Calculated properties

Formula & Symmetry & Case & Functional & Remark & Result & observed \\
\hline
orthorhombic calcium fluoride (CaF$_2$) & Pnma & (001) surface, 13.9 Å film & GGA-PBE & - & ionization potential 7.6 eV & CaF2 (Fm-3m): ionisation energy = 11.96 eV (printed as work function, counted from valence band top) \\
trigonal AlGa$_2$N$_2$P & P3m1 & - & GGA-PBE & - & density of states within about 0.4 eV of the Fermi energy 0.066 states/eV per atom & - \\
orthorhombic iron vanadate (FeVO$_4$) & Cmcm & Mo dopant on a vanadium site, 1 in 6 & GGA-PBE & not the ground state; doubtful & substitutional energy 0.5 eV & - \\
trigonal Zn$_3$Hg$_3$Se$_3$TeS$_2$ & P31m & - & PET-OMAD-S (machine-learned potential) & - & shear sound speed (polycrystalline) 1.692 km s⁻¹; elastic Debye temperature θ$_D$ 193.4 K & - \\